Computed values

beta-H2CdO2, +1% (0001) biaxial strain
functional: DFT-LDA
strain-induced change in total energy: 0.938 meV/atom
average in-plane stress (σ_xx + σ_yy)/2 (tensile > 0): 1.582 GPa

α-tantalum hemicarbide, -0.5% (0001) biaxial strain
functional: DFT-LDA
strain-induced change in total energy: 1.275 meV/atom
average in-plane stress (σ_xx + σ_yy)/2 (tensile > 0): -3.099 GPa